First-principles data

trigonal Hg₂ISb in P3m1 by GGA-PBEsol → volume 32.1 Å3/atom